DFT results

Within ωB97X-D3(BJ), gaseous InF3(OMe2)⁺ (doublet, in loosely held pieces, cation of: (dimethyl ether)trifluoroindium) is found to have a Hirshfeld charge on the In atom of 1.05 e, a least positive Hirshfeld charge on one F atom of -0.31 e, a most positive Hirshfeld charge on one F atom of -0.28 e, a Hirshfeld spin population on the In atom of 0.00, a lowest Hirshfeld spin population on one F atom of 0.00 and a highest Hirshfeld spin population on one F atom of 0.01. Within ωB97X-D3(BJ), gaseous InEt2⁻ (singlet, anion of: diethylindium) is found to have a Hirshfeld charge on the In atom of -0.12 e and a Hirshfeld charge on each ethyl ligand of -0.44 e. Within ωB97X-D3(BJ), gaseous InFCl⁺ (singlet, cation of: chlorofluoroindium) is found to have a Hirshfeld charge on the In atom of 1.20 e, a Hirshfeld charge on the F atom of -0.22 e and a Hirshfeld charge on the Cl atom of 0.02 e. Within ωB97X-D3(BJ), gaseous In(hmds) (name: (bis(trimethylsilyl)amido)indium) is found to have a Hirshfeld charge on the In atom of 0.31 e and a Hirshfeld charge on the bis(trimethylsilyl)amido ligand of -0.31 e.